Calculated properties

BaSi2 (P4332), Pb substituting for Si, 1 in 32; HSE06 hybrid DFT; substitutional energy 0.5 eV
TaFeGe (P-62m); SevenNet-0 (machine-learned potential); bulk modulus K 192 GPa
Ca2CrTaO6 (C2/m), Ni dopant on a Cr site, 1 in every 4 substituted; N12 (remark: not the ground state; doubtful: it includes the strain energy of another functional's geometry); substitutional energy 3.4 eV
LiTaO2 (P6_3/mmc); r2SCAN meta-GGA; average volume per atom 9 Å^3/atom